adsorbate-free Mo(110), surface Mo atom (bonded to H and 10 Mo, and to C and Hf of the adsorbate; 0.2 Å above the adsorbate-free surface's top heavy atom) beside reacted Hf(MeCp)2Me(OMe) (rearranged), 0.65 nm⁻² coverage by PBEsol ΔSCF on r2SCAN+rVV10 geometries (remark: its lab check passed, but had no case like this; other products may be lower) → E_B(Mo 3d5/2) (E_F = 0, calibrated to one experimental line) 227.75 eV, binding energy offset of the molybdenum 3d5/2 photoemission peak from the substrate's own peak -0.15 eV